Simulation summary

- tetragonal NaAgCl2 in P4/mmm, no. 123, 3:3 superlattice: DFT-r2SCAN calculated band gap 2.03 eV
- Sb2SeTe2, nanosheet, parallel-stacked bilayer, Te on top of Te: HSE06@PBE calculated smallest direct gap 0.639 eV
- orthorhombic CoPtNi in Imm2, no. 44: DFT (LDA) (remark: doubtful: the average over energy may be far from the value at the Fermi level itself, and can even change the other way) density of states within about 0.4 eV of the Fermi level 1.145 states/eV per atom
- hexagonal LaYBr6 in P-6, no. 174: DFT-HSE06 calculated band gap 4.32 eV
- PbBrCl in Cmmm, 1 + 1 superlattice: DFT-PBE mean distance from Cl to its 3 nearest neighbours 2.933 Å
- orthorhombic Sc2AlInN4 in Pmma, no. 51, 2:2 superlattice: DFT-PBEsol density 5.429 g/cm³, mean distance to the nearest neighbour 2.116 Å, lattice constant a 4.486 Å, lattice constant b 4.481 Å, lattice constant c 8.757 Å, mean distance from In to its 6 nearest neighbours 2.243 Å
- orthorhombic Sb3AlAs2P2 in Pmm2, no. 25, 1:1 superlattice: DFT-PBE mean distance from P to its 3 nearest neighbours 2.610 Å
- orthorhombic InGaSe2 in Pmn2_1, no. 31: DFT-PBEsol density 6.037 g/cm³, mean distance to the nearest neighbour 2.560 Å, lattice constant a 3.981 Å, lattice constant b 10.60 Å, lattice constant c 4.463 Å, mean distance from Se to its 3 nearest neighbours 2.595 Å